Simulation summary

| Crystal | Case | Theory | Remark | Result |
|---|---|---|---|---|
| amorphous ternary oxide containing indium and zinc in a mole ratio of 2 to 1 | In atom (bonded to 5 O; to 6 O without the defect; 2.31 Å from the defect) at an O vacancy (charge +2; the missing O was bonded to 3 In and 1 Zn; nearest metals In at 2.3 Å, In at 2.5 Å, In at 2.6 Å, In at 2.8 Å and Zn at 2.9 Å) | r2SCAN meta-GGA | such values missed their lab check, which had only other elements; a learned potential made the glass; includes a lasting rearrangement of the glass | ¹¹⁵In quadrupole coupling C_Q (eQV_zz/h) -148 MHz; asymmetry ηQ of the quadrupole coupling tensor 0.19 |
| amorphous In2O3 | In atom (neighbours O at 2.02, 2.05, 2.06 and 2.10 Å; nearest metal In at 3.20 Å; 2.22 Å from the defect) at an O vacancy (charge +2; the missing O was bonded to 3 In; nearest metals In at 2.2 Å, In at 2.4 Å, In at 2.6 Å, In at 3.0 Å and In at 3.4 Å) | LAK on r2SCAN geometries | such values missed their lab check, which had only other elements; a learned potential made the glass | ¹¹⁵In quadrupole coupling C_Q (eQV_zz/h) -202 MHz; asymmetry ηQ of the quadrupole coupling tensor 0.78 |
| amorphous ternary oxide containing indium and gallium in a mole ratio of 2 to 1 | In atom (bonded to 6 O; 2.64 Å from the defect) at an O vacancy (charge 0; the missing O was bonded to 2 In and 1 Ga; nearest metals In at 1.6 Å, Ga at 1.7 Å, In at 2.6 Å, In at 3.3 Å and In at 3.6 Å) | HSE06 on r2SCAN geometries | such values missed their lab check, which had only other elements; a learned potential made the glass | ¹¹⁵In quadrupole coupling C_Q (eQV_zz/h) -334 MHz |
| amorphous 2:1:3 indium-gallium-zinc oxide | In atom (neighbours O at 1.98, 2.05 and 2.06 Å; nearest metal Ga at 3.29 Å; 2.38 Å from the defect) at an O vacancy (charge +2; the missing O was bonded to 2 In and 2 Zn; nearest metals In at 2.4 Å, In at 2.4 Å, Zn at 2.6 Å, Zn at 3.4 Å and Zn at 3.5 Å) | LAK on r2SCAN geometries | such values missed their lab check, which had only other elements; a learned potential made the glass | ¹¹⁵In quadrupole coupling C_Q (eQV_zz/h) 625 MHz; asymmetry ηQ of the quadrupole coupling tensor 0.44 |
| amorphous In-Ga-Zn oxide (In:Ga:Zn = 3:2:1) | In atom (neighbours O at 2.05, 2.06, 2.15, 2.18 and 2.28 Å; nearest metal Ga at 2.86 Å; 2.43 Å from the defect) at an O vacancy (charge +2; the missing O was bonded to 4 In; nearest metals In at 2.3 Å, In at 2.4 Å, In at 2.6 Å, In at 2.7 Å and Ga at 3.3 Å) | r2SCAN meta-GGA | such values missed their lab check, which had only other elements; a learned potential made the glass; the structure isn't a minimum in HSE06 | ¹¹⁵In quadrupole coupling C_Q (eQV_zz/h) 264 MHz; asymmetry ηQ of the quadrupole coupling tensor 0.74 |
| amorphous ternary oxide containing indium and zinc in a mole ratio of 1 to 2 | In atom (with a share of the trapped electrons; neighbours O at 2.13, 2.25 and 2.27 Å; nearest metal Zn at 3.07 Å; 2.42 Å from the defect) at interstitial H (charge -1; as a hydroxyl; nearest metals In at 2.4 Å, Zn at 2.5 Å, Zn at 2.5 Å, In at 2.6 Å and Zn at 3.4 Å) | r2SCAN meta-GGA | such values missed their lab check, which had only other elements; a learned potential made the glass; it may ionize in a larger cell; metals trap two of the electrons, and in HSE06 such forms are almost never as stable as charge +1 | ¹¹⁵In quadrupole coupling C_Q (eQV_zz/h) -290 MHz; asymmetry ηQ of the quadrupole coupling tensor 0.45 |
| amorphous In-Ga oxide (In:Ga = 1:1) | In atom (bonded to 5 O; 3.51 Å from the defect) at an O vacancy holding one H (charge +1; as H on metal; the missing O was bonded to 3 Ga; nearest metals Ga at 1.7 Å, Ga at 2.0 Å, Ga at 2.3 Å, Ga at 3.3 Å and In at 3.5 Å) | r2SCAN meta-GGA | such values missed their lab check, which had only other elements; a learned potential made the glass | ¹¹⁵In quadrupole coupling C_Q (eQV_zz/h) 287 MHz; asymmetry ηQ of the quadrupole coupling tensor 0.61 |
| amorphous ternary oxide containing indium and zinc in a mole ratio of 5 to 1 | In atom (bonded to 5 O at 2.09 to 2.21 Å), non-defective cell, melt-quench realization 6 | LAK on r2SCAN geometries | such values missed their lab check, which had only other elements; a learned potential made the glass; the sign means little, as η is near 1 | ¹¹⁵In quadrupole coupling C_Q (eQV_zz/h) 154 MHz |
| amorphous In-Ga-Zn oxide (In:Ga:Zn = 10:1:1) | In atom (bonded to 6 O at 2.07 to 2.30 Å), defect-free, quenched sample 6 | LAK on r2SCAN geometries | such values missed their lab check, which had only other elements; a learned potential made the glass | ¹¹⁵In quadrupole coupling C_Q (eQV_zz/h) -222 MHz |
| amorphous 3:1:1 indium-gallium-zinc oxide | In atom (bonded to 6 O; 3.71 Å from the defect) (the lower in coupling of 2 such) at an O vacancy holding one H (charge -1; as H on metal; the missing O was bonded to 2 In, 1 Ga and 1 Zn; nearest metals Zn at 2.0 Å, Ga at 2.1 Å, In at 2.3 Å, In at 2.5 Å and In at 3.2 Å) | r2SCAN meta-GGA | such values missed their lab check, which had only other elements; a learned potential made the glass; it may ionize in a larger cell; metals trap two of the electrons, and in HSE06 such forms are almost never as stable as charge +1 | ¹¹⁵In quadrupole coupling C_Q (eQV_zz/h) -94 MHz; asymmetry ηQ of the quadrupole coupling tensor 0.67 |
| amorphous ternary oxide containing indium and gallium in a mole ratio of 3 to 1 | In atom (bonded to 5 O; 3.56 Å from the defect) at interstitial H (charge +1; as a hydroxyl; nearest metals In at 2.4 Å, In at 2.6 Å, In at 2.6 Å, In at 2.8 Å and In at 2.9 Å) | HSE06 on r2SCAN geometries | such values missed their lab check, which had only other elements; a learned potential made the glass | ¹¹⁵In quadrupole coupling C_Q (eQV_zz/h) -270 MHz |
| amorphous 2:1:1 indium-gallium-zinc oxide | In atom (neighbours O at 2.17, 2.19, 2.20, 2.24 and 2.26 Å; H at 1.87 Å; nearest metal Ga at 3.15 Å; 1.87 Å from the defect) at an O vacancy with one H 2.2 Å away (charge -1; as H on metal; the missing O was bonded to 1 In and 2 Ga; the metals nearest to the vacant site are Ga at 1.0 Å, Ga at 1.8 Å, In at 2.7 Å, In at 3.0 Å and Zn at 3.4 Å) | HSE06 on r2SCAN geometries | such values missed their lab check, which had only other elements; a learned potential made the glass; metals trap two of the electrons, and in HSE06 such forms are almost never as stable as charge +1 | ¹¹⁵In quadrupole coupling C_Q (eQV_zz/h) -172 MHz; asymmetry ηQ of the quadrupole coupling tensor 0.33 |
| amorphous 4:1:1 indium-gallium-zinc oxide | In atom (bonded to 5 O; 3.06 Å from the defect) at interstitial H (charge -1; as a hydroxyl; nearest metals Ga at 2.4 Å, In at 2.7 Å, In at 2.7 Å, In at 2.9 Å and In at 3.1 Å) | HSE06 on r2SCAN geometries | such values missed their lab check, which had only other elements; a learned potential made the glass; metals trap two of the electrons, and in HSE06 such forms are almost never as stable as charge +1; includes a lasting rearrangement of the glass | ¹¹⁵In quadrupole coupling C_Q (eQV_zz/h) -244 MHz |